1. Zr-Ru-Rh compound Zr6RuRh5 (Cmmm): r²SCAN absorption cross section per particle volume (C_abs/V) for a small sphere immersed in water, 400 to 700 nm 16 μm²/μm³, absorption cross section per particle volume (C_abs/V) for a small sphere immersed in water, 700 to 1350 nm 6.6 μm²/μm³
2. La-Co-Ni-Ag compound La6CoNiAg2 (R-3): r²SCAN absorption cross section per particle volume (C_abs/V) for a small sphere immersed in water, 400 to 700 nm 22 μm²/μm³, absorption cross section per particle volume (C_abs/V) for a small sphere immersed in water, 700 to 1350 nm 5.6 μm²/μm³
3. YScAl2 (P4/mmm): r²SCAN absorption cross section per particle volume (C_abs/V) for a small sphere immersed in water, 400 to 700 nm 13 μm²/μm³, absorption cross section per particle volume (C_abs/V) for a small sphere immersed in water, 700 to 1350 nm 3.4 μm²/μm³
4. Ca-Zn compound Ca3Zn8 (Immm): r²SCAN absorption cross section per particle volume (C_abs/V) for a small sphere immersed in water, 400 to 700 nm 31 μm²/μm³, absorption cross section per particle volume (C_abs/V) for a small sphere immersed in water, 700 to 1350 nm 2.9 μm²/μm³
5. Bi4Se2S (R-3m): r²SCAN+rVV10 absorption cross section per particle volume (C_abs/V) for a small sphere immersed in water, 400 to 700 nm 7.4 μm²/μm³, absorption cross section per particle volume (C_abs/V) for a small sphere immersed in water, 700 to 1350 nm 3.8 μm²/μm³
6. cobalt rhodium sulfide (Co8RhS8) (Fm-3m): r²SCAN absorption cross section per particle volume (C_abs/V) for a small sphere immersed in water, 400 to 700 nm 15 μm²/μm³, absorption cross section per particle volume (C_abs/V) for a small sphere immersed in water, 700 to 1350 nm 4.5 μm²/μm³
7. titanium vanadium indium carbide (TiVInC) (P-6m2): r²SCAN absorption cross section per particle volume (C_abs/V) for a small sphere immersed in water, 400 to 700 nm 13 μm²/μm³, absorption cross section per particle volume (C_abs/V) for a small sphere immersed in water, 700 to 1350 nm 4.5 μm²/μm³
8. magnesium hafnium gallium carbide (MgHf4GaC2) (P-6m2): r²SCAN absorption cross section per particle volume (C_abs/V) for a small sphere immersed in water, 400 to 700 nm 19 μm²/μm³, absorption cross section per particle volume (C_abs/V) for a small sphere immersed in water, 700 to 1350 nm 5.9 μm²/μm³
9. Y5NiCu4 (P4/mmm): r²SCAN absorption cross section per particle volume (C_abs/V) for a small sphere immersed in water, 400 to 700 nm 29 μm²/μm³, absorption cross section per particle volume (C_abs/V) for a small sphere immersed in water, 700 to 1350 nm 7.0 μm²/μm³
10. Ca-Mg-Pd compound Ca2Mg3Pd2 (C2/m): r²SCAN absorption cross section per particle volume (C_abs/V) for a small sphere immersed in water, 400 to 700 nm 38 μm²/μm³, absorption cross section per particle volume (C_abs/V) for a small sphere immersed in water, 700 to 1350 nm 3.4 μm²/μm³
11. La4Bi2N2S (C2/m): r²SCAN+rVV10 absorption cross section per particle volume (C_abs/V) for a small sphere immersed in water, 400 to 700 nm 7.5 μm²/μm³, absorption cross section per particle volume (C_abs/V) for a small sphere immersed in water, 700 to 1350 nm 4.5 μm²/μm³
12. tungsten nitride (W2N3) (Cm): r²SCAN absorption cross section per particle volume (C_abs/V) for a small sphere immersed in water, 400 to 700 nm 7.3 μm²/μm³, absorption cross section per particle volume (C_abs/V) for a small sphere immersed in water, 700 to 1350 nm 1.7 μm²/μm³